DFT results

At the MS1 level, BaCu2Si in C2/m shows a theoretical energy gap of 0.00 eV.